Calculated properties

Cu (No. 225), substitutional Si-Si pair on Cu sites, supercell of 108 sites, relaxed pair distance 5.08 Å, unrelaxed 5.05 Å, 1 shared host neighbour by PBEsol on rescaled r²SCAN geometries (remark: the same calculation in r2SCAN missed its lab check on indium's pairs in Cu and Ag; may not be converged with the k-mesh) -> pair binding energy (positive when binding is favorable) 0.004 eV